r2SCAN meta-GGA run on Sc3Ge2 in R-3, no. 148 finished: DOS within ~0.4 eV of EF = 0.642 states/eV per atom
optB88-vdW run on SnPtGe in F-43m, (110) surface, 8.8 Å film finished: DOS within ~0.2 eV of EF = 0.357 states/eV per atom
r2SCAN meta-GGA run on Zn2HgS3 in R3, no. 146, As incorporated on the S sublattice (site 2 of 4), 1 of 24 replaced finished: energy of substitution = 2.27 eV
r²SCAN+SOC run on (001)-oriented PdMgCa surface in Pnma, no. 62, 12.6-Å-thick slab (remark: doubtful: it includes the strain energy of another functional's geometry) finished: surface energy per unit area = 0.91 J/m2
HISS run on KAuI4 (potassium tetraiodoaurate) in P21/c, no. 14, (001) facet, 13.5-Å-thick slab finished: E_vac − E_VBM = 6.45 eV
HISS run on Mn3MoTi2, (110) slab, ca. 8 Å thick, outermost manganese exchanged for rhenium finished: WF = 5.06 eV
r2SCAN meta-GGA run on Ni3Pd2Pt2Fe in P2/m, no. 10 finished: magnetization M = 0.88 μB per atom
PET-OMat-S (machine-learned potential) run on (100)-oriented Pd2BaSb2 surface in P4/nmm, no. 129, 9.4-Å-thick slab finished: surface energy per unit area = 0.54 J/m2
r2SCAN meta-GGA run on Ni6Ta7 in R-3m, no. 166 finished: theoretical electronic band gap = 0.00 eV
BEEF-vdW run on (110)-oriented CuNb2Ti surface in P4mm, no. 99, 4.6-Å-thick slab (remark: doubtful: it includes the strain energy of another functional's geometry) finished: surface energy per unit area = 1.99 J/m2
M11 run on ZrBr2I2 in C2/c, no. 15, neutral Br interstitial, 30 atoms/cell finished: theoretical E_gap (HOMO-LUMO) = 5.364 eV, net spin magnetization integrated over the cell = 1 μ_B, largest atomic spin magnetic moment = 0.415 μ_B
HSE06 hybrid DFT run on Sc4RuCo in I422, (100) surface, 9.4 Å film finished: WF = 2.48 eV
PBEsol0 run on Ba3Ru2NiO9 in P-3m1, neutral Ba vacancy (site 2 of 2), 30-atom cell (remark: not the ground state; doubtful: the moment doesn't fit the electron count, so bands are partly filled on this k-mesh) finished: theoretical E_gap (HOMO-LUMO) = 0.000 eV, net spin magnetization integrated over the cell = 1.5 μ_B, largest atomic spin magnetic moment = 1.764 μ_B
DFT (PBEsol) run on Mo2ZrHfSi2 in Pmn21, no. 31 finished: average volume per atom = 16.3 Å³/atom
DFT (PBEsol) run on Co3Fe2Ge in P-3m1, no. 164 finished: DOS within ~0.4 eV of EF = 0.999 states/eV per atom, spin polarisation in the vicinity of the Fermi level = -59.75 %, largest atomic spin magnetic moment = 2.783 μ_B
DFT-LDA run on Nb4BaO6 in P4/mmm, no. 123, Pb incorporated on the Nb sublattice (5-fold site), 1 of 16 replaced finished: DOS within ~0.4 eV of EF = 0.257 states/eV per atom